Computed values

At the GGA-PBEsol level, Cu2AgZn (P4/mmm) (remark: without LO-TO splitting) shows a maximum zone-center phonon frequency (no LO-TO splitting) of 221 1/cm. According to GGA-PBEsol, monoclinic MgPb2SnTeS3 (Pm) has a compression modulus of 46 GPa.